LiMnPO4·H2O (Pna21, #33) by r2SCAN+U → calculated minimum vertical gap between the valence and conduction bands 4.21 eV